compound & space group & case & method & density of states within about 0.2 eV of the Fermi level [states/eV per atom] \\
\hline
V4W & R-3m & (0001) surface, 13.0 Å film & DFT-HSE06 & 0.946 \\